DFT results

We ran TM on Fe_Pt^0 (next to 4 Fe, 4 Ni and 4 Pt) in FeNi3Pt4 (P4mm, tetragonal) (32-atom host supercell) and found that its D(E) averaged from about 0.4 eV below to about 0.4 eV above E_F is 1.043 states/eV per atom, its spin polarization ratio near the Fermi energy is -44.47 %, its net spin magnetization integrated over the cell is 28.87 Bohr magnetons and its largest local spin magnetic moment μ_spin is 3.087 Bohr magnetons.
When Ni substituting for Cu (4-fold site) in Ca2MgCu3As4 (P-4m2) (1 in 12) is calculated with r2SCAN, the D(E) averaged from about 0.4 eV below to about 0.4 eV above E_F is 0.202 states/eV per atom.
We ran TM on Cu_i^0 in AgO7P2Sc (C2, monoclinic) (relative to the pure elements, supercell of 33 atoms) (remark: doubtful: it includes the strain energy of another functional's geometry) and found that its defect formation enthalpy ΔH_f is 3.81 eV.
When langasite-type Ga5La3O14Sn is calculated with MACE-MPA-0 (machine-learned potential), the E_form is -2.58 eV atom⁻¹.
When BiSb3Se6 (P2_1/m, monoclinic) is calculated with PBEsol (remark: doubtful: the gap is so narrow that the bands may be inverted), the conduction-band effective mass is 0.15 m₀.
We ran PBEsol on Au2Zr (I4/mmm, tetragonal) and found that its E_form is -0.64 eV atom⁻¹.
When a (11-20)-oriented BrCuO2Sr2 surface (R-3m, rhombohedral) (8.0 Å thick) is calculated with r²SCAN+SOC, the CBM depth below vacuum is 1.42 eV.
When Bi substituting for Sn in BaB2SnO6 (R-3) (1 in 4) is calculated with mBJ, the net spin magnetization integrated over the cell is 1 Bohr magnetons and the largest local spin magnetic moment μ_spin is 0.146 Bohr magnetons.